* ordered ZnS₀.₈Se₀.₂ (No. 8): r2SCAN theoretical density 4.399 g cm⁻³, mean nearest-neighbor separation 2.343 Å, lattice constant a 12.77 Å, cell parameter along the b axis 3.850 Å, c lattice constant 9.430 Å, angle between the a and c axes of the conventional cell 119.5 deg
* Si4GeSn3 (Cmm2), +4.5% biaxial strain in the (001) plane: r2SCAN lattice constant a 8.615 Å, cell parameter along the b axis 8.726 Å, c lattice constant 5.714 Å, theoretical density 4.184 g cm⁻³, mean nearest-neighbor separation 2.542 Å, minimum distance from Si to its nearest neighbors 2.484 Å
* Al₂Si₂S₃O₃ (No. 1): SevenNet-0 (machine-learned potential) elastic Debye temperature θD 490.1 K
* Al₂Cu₂S₃Te (No. 5), +0.75% biaxial strain in the (100) plane: MVS calculated band gap 1.83 eV
* Ta5Rh (P4/mmm): SCAN+rVV10 mean atomic volume 16.8 Å^3/atom
* Pt₃Pd₃Co₂ (No. 69): PET-OMat-S (machine-learned potential) elastic Debye temperature θD 305.8 K
* SrAuPdSi2 (I-4m2): HSE06 density of states within about 0.2 eV of the Fermi energy 0.338 states/eV per atom, VRH shear modulus G 47.22 GPa, polycrystalline Young's modulus (Hill) 122.3 GPa, elastic stiffness c11 164.7 GPa, elastic stiffness c12 48.34 GPa, elastic stiffness c13 76.65 GPa
* AuCaSrSb (No. 216): HSE06 (remark: without LO-TO splitting) highest-frequency Γ mode without LO–TO splitting 149 cm^-1
* MgCa₅ (No. 187): PBEsol out-of-plane (c-axis) ρλ product 15.07 10⁻¹⁶ Ω m²
* ordered Ti₀.₅Hf₀.₅Ga₃ (No. 123): SOGGA E_f -0.43 eV/atom
* Rh₂IrRuCa₄N₄ (No. 69): r2SCAN E_f -0.68 eV/atom
* scheelite-type CaMoO4 (I41/a), +2% uniaxial strain along [001], other dimensions held: r2SCAN+rVV10 energy difference ΔE with respect to the unstrained lattice 1.727 meV/atom, uniaxial stress (tension positive) 2.599 GPa